formula; symmetry; system; functional; result
orthorhombic ordered Ga0.5Al0.5N; Pna21; -; G0W0@r2SCAN (with r2SCAN's spin-orbit coupling added); "computed G0W0+SOC direct band gap 4.89 eV; computed G0W0+SOC direct–fundamental gap difference 0.00 eV"
SiS2; P21/c; S vacancy; the study of a defect in DD-RSH-CAM (with r2SCAN+rVV10's lattice and size correction); "EA − E_VBM of the defect (DD-RSH-CAM) 4.31 eV; deepest defect level from the nearest band edge (DD-RSH-CAM) 1.34 eV; DD-RSH-CAM depth of the anion-vacancy donor level below the CBM 3.66 eV"